Simulation summary

1. 4H-silicon carbide, Na replacing Si, 4H, Si(k) site, q = -3, defect concentration 1×10²⁰ cm⁻³, free-carrier scattering neglected: r2SCAN + T-matrix and Boltzmann transport (remark: this method missed its lab check on dopants that give free carriers; the defect's scattering is probably a little low) mean phonon-defect scattering rate from the force-constant change alone (2 THz) 0.25 ns⁻¹, mean phonon-defect scattering rate from the force-constant change alone (3 THz) 1.4 ns⁻¹, mean phonon-defect scattering rate from the force-constant change alone (4 THz) 6.9 ns⁻¹, mean phonon-defect scattering rate from the force-constant change alone (6 THz) 310 ns⁻¹, mean phonon-defect scattering rate from the force-constant change alone (8 THz) 100 ns⁻¹, mean phonon-defect scattering rate from the force-constant change alone (12 THz) 110 ns⁻¹